DFT results

Within optB88-vdW//rev-vdW-DF2, the reaction W(N(CH3)2)2* → W(CH3NCH2)(N(CH3)2)* + H* on W(110) (remark: the same calculation in rev-vdW-DF2 missed its lab check) is found to have an activation energy from the adsorbed reactant of 1.03 eV. Within DFT-HSE06, iron adatom on a free-standing trigonal-prismatic (2H) MoS₂ monolayer (remark: such sites, shapes and spins missed their lab check) is found to have an elevation of the iron atom above the sheet's outer plane of atoms with charge +1 of 1.39 Å, a Bader (QTAIM) charge of the Fe atom, q = +1 of 0.79 e, a N_↑ − N_↓ (q = 0) of 4 Bohr magnetons, a nearest-neighbour Fe–S distance in charge state 0 of 2.32 Å, an elevation of the iron atom above the sheet's outer plane of atoms with charge 0 of 1.43 Å and a Bader (QTAIM) charge of the Fe atom, q = 0 of 0.65 e. Si–Si bond scission by OH⁻ in water for the silicon model cluster SiF₃–Si(SiH₃)₃ (associative pathway, 3 additional explicit waters, etchant concentration 1 mol/L) was studied in PBE0-D3(BJ)/SMD//B3LYP-D4 (remark: this method missed its lab check), where its G(product complex) − G(separated reactants) at 25 °C equals -141.2 kJ/mol. Within RPBE-D3//r²SCAN+rVV10, 1,3-dimethylimidazol-2-ylidene adsorbed on amorphous Al2O3 with 7.2 OH per nm² (undissociated, 0.90 molecules/nm²) (remark: not checked against measurements; one small patch, and a learned potential made the glass; the surface is metastable, as it has a lower form) is found to have an energy of adsorption, negative when adsorption is favorable of -1.90 eV. the aqueous oxidation of the Ge-Ge bond of GeHF2-GeH3 (a cluster model of germanium) by HO2⁻ (3 further explicit waters, etchant at 1 mol/L, multistep oxidation) was studied in r²SCAN-D4/SMD//B3LYP-D4 (remark: this method missed its lab check; ωB97M-V's barriers for Ge and SiGe are far above those from measured etch rates), where its Gibbs free energy barrier at 25 °C (largest rise from the reactants or any preceding minimum, including off-path minima) equals 60.2 kJ/mol and its log10 of the per-bond transition state theory rate in s⁻¹ at 25 °C in 1 M etchant equals 2.2. the aqueous reaction HBr + Ge(OH)3(OGe(OH)3) → GeBr(OH)3 + Ge(OH)4 (undissociated molecules at 1 mol/L in pure water, no explicit solvent) was studied in r²SCAN-D4/SMD//B3LYP-D4 (remark: checked against only a few measurements), where its free energy of reaction ΔGr (T = 25 °C) equals -39.9 kJ/mol. Within rev-vdW-DF2, CH2CCH adsorbed on Mo(110) (remark: this method missed its lab check) is found to have a formation energy w.r.t. CH₄(g) + H₂(g) of 1.63 eV. a parallel bilayer of BN with its upper layer shifted 1/6 of the cell's long diagonal from Ab Ab stacking (under a vertical pressure of 2 GPa, sites lettered from the bottom, anions in capitals, Ab Bc is at 1/3) was studied in r²SCAN+rVV10 (remark: not checked against measurements), where its energy (enthalpy) relative to Ab Bc stacking equals 24.66 meV per unit cell, its distance from the top atomic plane of the lower layer to the bottom atomic plane of the upper layer equals 3.275 Å and its electrostatic potential of the top vacuum region relative to the bottom one equals 42.0 mV. Ti(CH3CH(CH3)O)4(NH) adsorbed on N/Ti-terminated TiN(100) was studied in rev-vdW-DF2 (remark: this method missed its lab check), where its formation energy relative to Ti(s), CH₄(g), H₂O(g), NH₃(g) and H₂(g) equals 0.33 eV. the reaction CHCHCHC* → CHCHC* + CH* on Pt(111) was studied in optB88-vdW//rev-vdW-DF2 (remark: not checked against measurements), where its energy change of the surface reaction, each species adsorbed on its own equals 0.01 eV. Within PBEsol (partly with r²SCAN force constants) + T-matrix and Boltzmann transport, a potassium interstitial defect in silicon (+1 charge state, excluding phonon scattering by free carriers) (remark: the same calculation in r2SCAN missed its lab check on dopants that give free carriers) is found to have a lattice contribution to the thermal conductivity at 300 K with 1 × 10¹⁷ defects per cm³ of 131 W/(m K), a κL at 300 K with 1 × 10¹⁸ defects/cm³ of 130 W/(m K), a κL at 300 K with 1 × 10¹⁹ defects/cm³ of 118 W/(m K), a lattice heat conductivity for 1 × 10²⁰ defects per cubic centimetre at 300 K of 76.4 W/(m K) and a κL at 300 K with 1 × 10²¹ defects/cm³ of 33.2 W/(m K). Within DFT-r2SCAN, an O atom (bonded to 2 In and 1 Ga; 4.00 Å from the defect) at interstitial H (charge +1; as a hydroxyl; nearest metals In at 2.6 Å, In at 2.6 Å, Ga at 2.8 Å, In at 2.8 Å and In at 3.2 Å) in amorphous In-Ga oxide (In:Ga = 3:1) (remark: not checked against measurements; a learned potential made the glass; includes a lasting rearrangement of the glass; without the cell's charged background, about 0.2 eV higher per unit of positive charge; with the core hole its sign may differ) is found to have an initial-state oxygen 1s core-electron binding energy minus its mean value in the film without defects of 0.43 eV and an initial-state O 1s core-level binding energy shift relative to the same atom in the defect-free structure of 0.10 eV. An oxygen divacancy (V_{O}–V_{O}) in magnesia (energetically preferred configuration in each charge state) was studied in DFT-HSE06 (remark: the supercell may bias an open shell's anisotropy; not checked against measurements), where its lowest (most negative or least positive) strain derivative of the formation energy among defect orientations, (001) biaxial tension, charge state +1, Fermi level at the valence band maximum equals -70 meV/%, its maximum dE_f/dε over defect orientations for biaxial tensile strain in the (001) plane, q = +1, EF at the VBM equals -52 meV/%, its lowest slope of formation energy vs. tensile strain among defect orientations, uniaxial stress along [110], charge +1, Fermi level at the valence band maximum equals -33 meV/% and its max ∂E_form/∂ε for [110] uniaxial stress, tension positive, maximum taken over orientations, charge state q = +1, εF = VBM equals -19 meV/%. A cadmium dopant on a tin site in rutile stannic oxide (space group P4₂/mnm, #136) was studied in DFT-HSE06, where its zero-phonon line energy E_ZPL for capture of an electron by the defect with charge -1 equals 1.57 eV, its reorganization energy for electron capture by the q = -1 defect equals 0.64 eV, its avg. phonon energy (e⁻ capture at q = -1) equals 70 meV, its lower bound on the Huang–Rhys factor S for electron capture in charge state -1 equals 9.2, its classical barrier for nonradiative electron capture in the -1 charge state equals 0.34 eV and its Eem (radiative e⁻ capture, initial charge -1) equals 0.93 eV. wurtzite GaN co-doped with Zn (16.7% of cation sites) and Si (16.7% of cation sites) (zero stress, one Ga₃₂Zn₈Si₈N₄₈ special quasirandom structure (SQS)) was studied in DFT-PBEsol (remark: the same calculation in r2SCAN+rVV10 missed its lab check), where its ion-clamped dielectric constant perpendicular to c equals 5.79 and its ε∞ parallel to c equals 6.00. Within rev-vdW-DF2 on r²SCAN+rVV10 geometries, one Au atom on free-standing pristine hexagonal bilayer SiO2 (remark: not checked against measurements; a trap on the path costs more to leave) is found to have a ΔE‡ for passage through the sheet, relative to the landing site of 0.61 eV. Within rev-vdW-DF2, SiH2 adsorbed on Si-terminated tetragonal WSi2(112) (remark: this method missed its lab check) is found to have a formation energy w.r.t. SiH₄(g) + H₂(g) of -0.67 eV. Within r²SCAN+rVV10 on r²SCAN geometries, an extra Ni atom in amorphous CaMgSi2O6 (mean over cells' lowest sites) (remark: not checked against measurements; a learned potential made the glass; charge or spin leaves the guest in some cells; inside a band) is found to have a (2+/3+) thermodynamic transition level above the valence band edge of -0.53 eV. Within r²SCAN+rVV10, an antiparallel bilayer of ZrSe2 with its upper layer shifted 5/12 of the cell's long diagonal from AbC CbA stacking (at -2% biaxial strain, sites lettered from the bottom, anions in capitals, AbC AcB is at 1/3) (remark: not checked against measurements) is found to have an energy measured from that of the AbC AcB stacking sequence of 7.08 meV per unit cell, a distance from the top atomic plane of the lower layer to the bottom atomic plane of the upper layer of 3.204 Å and an electrostatic potential of the top vacuum region relative to the bottom one of 53.2 mV. SiBr₄* → SiBr₃* + Br* on the Si-terminated C54-TiSi₂(111) surface was studied in r²SCAN+rVV10//rev-vdW-DF2 (remark: not checked against measurements), where its energy change of the surface reaction, each species adsorbed on its own equals -0.95 eV. the gas-phase dissociative ionization e⁻ + Mg(vinyl)2 → Mg(vinyl)⁺ + C2H3 + 2 e⁻ was studied in r²SCAN-D4//ωB97X-D3(BJ) (remark: not checked against measurements), where its thermochemical onset at 0 K equals 9.56 eV. Within RPBE//rev-vdW-DF2, the (100) surface plane of scandium monosilicide (space group Cmcm, #63) (axes: 4.0 × 9.9 × 3.7 Å) (remark: not checked against measurements) is found to have a work function Φ of 3.83 eV. RhMgLa (space group Pnma, #62) (r2SCAN-relaxed structure, b < a < c) was studied in LAK + Boltzmann transport with a constant relaxation time (remark: the same calculation in r2SCAN missed its lab check on Hall coefficients for a constant mean free path; so anisotropic that a polycrystal's value can lie far from the mean), where its ordinary RH (B ∥ a, B → 0, 295 K) equals -2.96 ×10⁻¹⁰ m³/C, its 295 K ordinary Hall coeff. (low field, B along b, − for electrons, + for holes) equals -2.20 ×10⁻¹⁰ m³/C, its normal Hall coefficient at 295 K in a weak magnetic field parallel to c (negative for n-type conduction) equals 2.04 ×10⁻¹⁰ m³/C and its ordinary Hall coefficient R0 in the weak-field limit at 295 K, averaged over directions (negative for electron-like carriers) equals -1.04 ×10⁻¹⁰ m³/C. Within DFT-r2SCAN, a Ga atom (bonded to 5 O; 3.85 Å from the defect) at interstitial H (charge +1; as a hydroxyl; nearest metals In at 2.5 Å, In at 2.6 Å, Ga at 2.6 Å, In at 2.6 Å and In at 2.7 Å) in amorphous In-Ga oxide (In:Ga = 2:1) (remark: not checked against measurements; a learned potential made the glass; without the cell's charged background, about 0.2 eV higher per unit of positive charge; with the core hole its sign may differ) is found to have an initial-state gallium 1s core-electron binding energy minus its mean value in the film without defects of 0.28 eV and an initial-state Ga 1s core-level binding energy shift relative to the same atom in the defect-free structure of 0.02 eV.